DFT results

* orthorhombic Ti$_3$CrN$_4$ [Pmmm, orthorhombic]: PBEsol+DMFT maximum dynamically screened moment of a d shell in the paramagnetic state 1.661 Bohr magnetons, largest instantaneous d-shell moment m$_{inst}$ 2.311 Bohr magnetons
* CsBiSTe [R3m], (11-20) surface, 8.7 Å film: HSE06 specific surface energy 0.13 J/m2
* orthorhombic LaZrNO$_2$ [Pnma, orthorhombic], $\mathrm{C_{N}}$ defect, 1/8 substitution: r2SCAN+D3(BJ) ΔE$_{sub}$ 4.29 eV
* Mg3CdZn2S6 [R3m], neutral Mg vacancy (site 2 of 3), 48-atom cell: LDA (remark: doubtful: the moment doesn't fit the electron count, so bands are partly filled on this k-mesh) computed widest band gap in the vicinity of the Fermi level 1.697 eV, computed E$_{gap}$ (HOMO-LUMO) 0.000 eV
* tetragonal Mg$_5$Hf$_3$ [P4/mmm, tetragonal], (1 1 0)-oriented surface, slab thickness = 8.8 Å: PBEsol electronic density of states near the Fermi level (within about 0.2 eV) 0.891 states/eV per atom
* Cd4SnS3Te2 [R3m], (11-20) surface, 4.1 Å film: r2SCAN CBM depth below vacuum 3.30 eV
* orthorhombic TiCoP [Pnma, orthorhombic], (0 1 0)-oriented surface, slab thickness = 3.5 Å: PBEsol computed band gap E$_g$ 0.00 eV
* hexagonal V$_4$GaC$_3$ [P6$_3$/mmc, hexagonal], $\mathrm{B_{C}}$ defect (site 1 of 2), 16.7% B doping: r2SCAN cell length a 2.924 angstrom, cell length c 22.53 angstrom, average distance from the dopant site to its 6 nearest neighbors 2.120 angstrom, relative variation of the volume per atom 0.879 %
* monoclinic Cr$_3$Pd$_7$ [C2/m, monoclinic]: r2SCAN (remark: not the ground state) shortest interatomic distance d$_{min}$ 2.643 angstrom
* orthorhombic TaNb$_2$WTe$_8$ [Imm2, orthorhombic]: r2SCAN+rVV10 formation energy -0.38 eV atom⁻¹
* hexagonal PdAu$_3$ [P6$_3$/mmc, hexagonal]: AM05 electronic density of states near the Fermi level (within about 0.2 eV) 0.313 states/eV per atom
* cubic RuSn [Pm-3m, cubic], (1 1 0)-oriented surface, slab thickness = 9.0 Å: PET-MAD-S 1.6+D3(BJ) (machine-learned potential) specific surface energy 1.62 J/m2
* rhombohedral RhPt$_3$Al$_4$ [R3, rhombohedral], neutral $\mathrm{V_{Al}}$ defect (next to 6 Al, 6 Pt and 1 Rh), 32-atom supercell, elemental reference states: PBEsol formation energy E$_f$ 3.06 eV
* cubic FrSnBr$_3$ [Pm-3m, cubic], $\mathrm{Al_{Sn}}$ defect, 12.5% Al doping: r2SCAN cell length a 5.800 angstrom, average distance from the dopant site to its 6 nearest neighbors 2.695 angstrom, relative variation of the volume per atom -2.811 %
* orthorhombic Ca$_3$Zn$_4$ [Immm, orthorhombic]: PBEsol volume 23.4 Å³/atom
* monoclinic Ba$_3$Sr$_3$Sn$_2$Te$_8$ [Pm, monoclinic]: PBEsol0 computed band gap E$_g$ 2.11 eV
* monoclinic Cd$_2$HgSeTe$_2$ [Cm, monoclinic]: MS2 (remark: doubtful: it includes the strain energy of another functional's geometry) formation energy -0.35 eV atom⁻¹
* orthorhombic Hf$_3$CP [Cmcm, orthorhombic], $\mathrm{B_{C}}$ defect, 1/6 substitution: HSE06 electronic density of states near the Fermi level (within about 0.4 eV) 0.311 states/eV per atom
* monoclinic NbW$_2$S$_3$Te$_3$ [Cm, monoclinic], $\mathrm{N_{S}}$ defect (site 2 of 3), 1/9 substitution: r2SCAN+rVV10 electronic density of states near the Fermi level (within about 0.4 eV) 0.363 states/eV per atom
* Ba3SrSi6 [Amm2]: PET-OMat-S (machine-learned potential) maximum zone-centre phonon frequency ω$_{max}$ of the modelled cell 418.3 1/cm
* orthorhombic Ti$_5$VPd$_3$ [Fmm2, orthorhombic]: PBEsol formation energy -0.39 eV atom⁻¹
* Cd3SeTe2 [Cc], (010) surface, 6.7 Å film: PBEsol specific surface energy 0.32 J/m2
* La$_3$Ta$_2$N$_6$, (101) thin film, roughly 12 Å in thickness, outermost Ta sites occupied by Sb: r2SCAN electronic density of states near the Fermi level (within about 0.2 eV) 0.305 states/eV per atom
* RuNbO4 [I41md], (110) surface, 7.2 Å film: r2SCAN workfunction 6.16 eV
* rhombohedral B$_2$NP [R3m, rhombohedral], neutral $\mathrm{B_{P}}$ defect (site 2 of 2), 32-atom supercell, elemental reference states: optB88-vdW (remark: doubtful: it includes the strain energy of another functional's geometry) formation energy E$_f$ 0.52 eV
* tetragonal BaYIn$_2$ [P4/mmm, tetragonal]: r2SCAN+SOC formation energy -0.60 eV atom⁻¹
* tetragonal Mg$_4$Pd$_3$In [P4/mmm, tetragonal], neutral $\mathrm{Mg_{In}}$ defect, 32-atom supercell: HSE12 electronic density of states near the Fermi level (within about 0.4 eV) 0.279 states/eV per atom
* Hf4SSe6Te [Cm], sheet, 1 layer: HSE06+D3 mean nearest-neighbor separation 2.644 angstrom, height difference Δz between the highest and lowest atoms 3.504 angstrom, cell length a 3.761 angstrom, lattice constant b 12.98 angstrom
* cubic La$_6$In$_2$C [Fm-3m, cubic], $\mathrm{Zn_{In}}$ defect, 1/8 substitution: r2SCAN cell length a 10.31 angstrom, average distance from the dopant site to its 12 nearest neighbors 3.606 angstrom, relative variation of the volume per atom -0.743 %
* rock-salt scandium monoselenide, $\mathrm{Co_{Sc}}$ defect, 1/16 substitution: PBEsol electronic density of states near the Fermi level (within about 0.4 eV) 0.529 states/eV per atom
* Ta2CrRu [Fm-3m], neutral Ru vacancy, 32-atom cell: HSE06 electronic density of states near the Fermi level (within about 0.4 eV) 0.296 states/eV per atom
* HfTiNbPd [P4mm]: HSE06 computed band gap E$_g$ 0.00 eV